First-principles data

W2MoS5Te [Cm], nanosheet, layer number N = 1; PBE (remark: doubtful); electron affinity (EA): 3.97 eV
AlB3P2As2 [R3m], (11-20) facet, 6.8 Å thin film; PBE+D3(BJ); electron affinity (EA): 4.52 eV
rubidium hexafluorostannate (Rb2SnF6) [P-3m1], (10-10) facet, 5.4 Å thin film; HSE06@PBE; electron affinity (EA): 1.43 eV
HfPtSSe3 [Cm], sheet, 4 layers; LDA (remark: doubtful); electron affinity (EA): 5.09 eV
zinc-blende GaAs [F-43m], (110) surface, 12.1 Å film; SCAN; electron affinity (EA): 4.01 eV; vs experiment: electron affinity 4.07 eV (single crystal, (110) face, photoelectric threshold minus gap)
CsKMnH6 [F-43m], (110) surface, 6.0 Å film; PBE; electron affinity (EA): 2.42 eV
rock-salt zinc(II) oxide, (001) facet, 10.8 Å thin film; PBE; electron affinity (EA): 4.47 eV; vs experiment: ZnO (P63mc): electron affinity 4.5 eV
ZrTiP2Cl2 [Pm], nanosheet, 3-layer stack; r²SCAN+rVV10 (remark: doubtful); electron affinity (EA): 5.91 eV
magnesium stannide (Mg2Sn), slab cut parallel to the (111) plane, around 12 Å in thickness; PW91; electron affinity (EA): 3.28 eV
In2GaAl2P5 [R3m], (11-20) facet, 4.0 Å thin film; PBEsol; electron affinity (EA): 3.77 eV
In4GaPAs4 [I-4m2], (100) facet, 6.3 Å thin film; PBEsol; electron affinity (EA): 4.67 eV
Zn4S3Se [P3m1], (11-20) facet, 9.6 Å thin film; r²SCAN+D3(BJ)-ATM; electron affinity (EA): 3.32 eV
GaAlAsSb [R3m], (11-20) surface, 8.3 Å film; PBEsol; electron affinity (EA): 4.17 eV
SnSeS [Imma], (110) surface, 13.3 Å film; PBEsol; electron affinity (EA): 5.40 eV
W3MoS6Se2 [Cm], nanosheet, layer number N = 1; HSE06 (remark: doubtful); electron affinity (EA): 3.86 eV
Li3Al2GaO6 [C2/m], (010) surface, 12.8 Å film; r²SCAN+D4; electron affinity (EA): 2.06 eV
Al2O3 [R-3], (11-20) surface, 7.2 Å film; PBE; electron affinity (EA): 3.61 eV; vs experiment: Al2O3 (amorphous): electron affinity 3 eV
CuPt-ordered Ga2PAs [R3m], (11-20) facet, 4.0 Å thin film; PBE; electron affinity (EA): 3.65 eV
K2BiSbTe4 [C2/m], (010) surface, 6.7 Å film; PBEsol; electron affinity (EA): 3.60 eV
CuPt-type InAlP2, (11-20) facet, 4.0 Å thin film; PBE; electron affinity (EA): 3.68 eV
aluminum arsenide (AlAs), (110) facet, 4.1 Å thin film; LAK; electron affinity (EA): 3.54 eV; vs experiment: AlAs (zincblende, F-43m): electron affinity 3.5 eV (298 K)
H2CdO2 [P-3m1], nanosheet, layer number N = 1; r2SCAN; electron affinity (EA): 1.77 eV
rock-salt lithium chloride, (110) facet, 7.2 Å thin film; PBE+D3(BJ); electron affinity (EA): 1.68 eV
Hg3AsSe3SI [P6_3mc], nanosheet, 2-layer stack; PBE+D3(BJ) (remark: doubtful); electron affinity (EA): 4.01 eV
YZnAsO [P4/nmm], (100) facet, 4.0 Å thin film; PBE; electron affinity (EA): 3.22 eV
SnHf3O8 [Immm], (001) facet, 6.8 Å thin film; PBE; electron affinity (EA): 4.52 eV
Bi2InSbTe3Se3, nanosheet; PBE+D3; electron affinity (EA): 4.70 eV
rhombohedral bismuth triselenide, nanosheet, 3-layer stack; PBE+D3(BJ); electron affinity (EA): 5.11 eV
GaAlS3 [Cc], (010) facet, 9.6 Å thin film; r2SCAN; electron affinity (EA): 4.19 eV
Cd2SSe [R-3m], (11-20) facet, 7.8 Å thin film; PBEsol; electron affinity (EA): 4.99 eV
CrF2 [P21/c], (001) surface, 11.8 Å film; HSE06; electron affinity (EA): 3.51 eV
KLaTi2O6 [I-42m], (100) surface, 10.9 Å film; PBEsol; electron affinity (EA): 3.77 eV